We ran r2SCAN+rVV10 on a shorted capacitor of tetragonal (P4mm) BaTiO3 (001) between Cr(001) electrodes (17 cation planes thick, ending in TiO2, bcc Cr strained to fit the film, abrupt single-domain model, at the interface that the polarization points toward) (remark: not checked against measurements) and found that its areal number density of film O to electrode Cr contacts is 12.7 per nm², its shortest distance from a film oxygen atom to an electrode chromium atom is 1.88 Å, its average O–Cr contact length (O in the film, Cr in the electrode) is 1.88 Å, its areal number density of film Ti to electrode Cr contacts is 31.8 per nm², its shortest distance from a film titanium atom to an electrode chromium atom is 2.69 Å and its average Ti–Cr contact length (Ti in the film, Cr in the electrode) is 2.78 Å.